Task: estimate the HSE06 on r²SCAN geometries result for an In atom (bonded to 6 O; to 5 O without the defect; 3.84 Å from the defect) at an O vacancy holding two H (charge 0; as two H on metals; the missing O was bonded to 2 In and 1 Ga; nearest metals Ga at 1.8 Å, In at 2.3 Å, Zn at 2.8 Å, In at 2.9 Å and Zn at 3.5 Å) in amorphous InGaZnO$_4$ generated with a cooling rate of 270 K/ps (remark: such values missed their lab check, which had only other elements; a learned potential made the glass; includes a lasting rearrangement of the glass).
Answer: ¹¹⁵In nuclear quadrupole coupling constant (C_Q) 207 MHz